[r²SCAN] RbSb(PO4)2 in P-3: distance to the convex hull = 0.0 meV/atom, cohesive energy = 4.91 eV atom⁻¹, volumetric mass density = 3.72 g/cc, formation energy with SOC = -2.178 eV atom⁻¹
[r²SCAN+U] CuCrW2O8 in C2/c, monoclinic: distance to the convex hull = 28 meV/atom, volumetric mass density = 7.85 g/cc